W<sub>5</sub>S<sub>7</sub>Se<sub>3</sub> (Cm, no. 8), sheet, 2 ML by rVV10 -> harmonic average of the effective mass of holes over crystal directions 1.013 m0
VTaO4 (I41md) by HSE06 -> computed largest gap near E<sub>F</sub> 2.745 eV, computed energy separation between the highest filled and lowest empty states 2.745 eV, max. atomic spin moment m<sub>s</sub> 1.863 μ_B
Cs2Pt2NiSe4 (Fmmm), (110) surface, 11.3 Å film by HSE06 -> workfunction 4.05 eV
(010)-oriented Mn<sub>2</sub>GeO<sub>4</sub> surface (Pbam, no. 55), 4.6 Å thin film by PBEsol (remark: not the ground state) -> net spin moment 1.37 μ_B/atom
InCdSbSe (R3m, no. 160) by PBE0 -> computed largest gap near E<sub>F</sub> 1.162 eV, computed energy separation between the highest filled and lowest empty states 1.162 eV
Rb2CuAuCl2Br4 (I4/mmm), (100) surface, 11.1 Å film by PET-MAD-S 1.6 (machine-learned potential) -> γ<sub>surf</sub> 0.17 J/m^2
Zn<sub>2</sub>RbBO<sub>3</sub>Cl<sub>2</sub> (R32, no. 155) by SevenNet-l3i5 (machine-learned potential) -> E<sub>form</sub> -1.87 eV atom⁻¹
(100)-oriented GaIn<sub>2</sub>P<sub>2</sub>Sb surface (I-4m2, no. 119), 4.2 Å thin film by LDA (remark: doubtful: it includes the strain energy of another functional's geometry) -> γ<sub>surf</sub> 0.56 J/m^2
HfSnS2Se2 (P-3m1), Sb substituting for Sn, 1 in 4 by r²SCAN+D3(BJ) -> computed energy separation between the highest filled and lowest empty states 0.000 eV
SnFrBr<sub>3</sub> (Pm-3m, no. 221) by HSE06 -> computed largest gap near E<sub>F</sub> 0.963 eV, computed energy separation between the highest filled and lowest empty states 0.963 eV
YNi4GaAl2 (R-3m), neutral Ga-on-Ni antisite (13-fold site), 32-atom cell by HISS (remark: doubtful: the average over energy may be far from the value at the Fermi level itself, and can even change the other way) -> near-Fermi-level density of states (DOS, window half-width ≈ 0.4 eV) 0.344 states/eV per atom
rhombohedral Sb (R-3m), Cu substituting for Sb, 1 in 32 by MS-B86bl -> substitution energy 1.03 eV
tetragonal InAgSe<sub>2</sub>, As at the Se position, 1 of 20 replaced by HISS (remark: doubtful) -> computed largest gap near E<sub>F</sub> 0.828 eV, computed energy separation between the highest filled and lowest empty states 0.828 eV, M<sub>tot</sub> per cell 1 μ_B; vs experiment: undoped InAgSe2 (I-42d): band gap = 1.18 eV
PtHfGe (P31m, no. 157), neutral Hf monovacancy, 27-atom supercell, elemental reference states by r²SCAN -> E<sub>f</sub> 2.32 eV
Mg3LuSc2N3O3 (C2/m) by SevenNet-l3i5 (machine-learned potential) -> E<sub>form</sub> -2.24 eV atom⁻¹
Zn3Se2Te (P3m1), neutral Te-on-Se antisite (site 1 of 2), 24-atom cell by TM -> computed largest gap near E<sub>F</sub> 0.883 eV, computed energy separation between the highest filled and lowest empty states 0.883 eV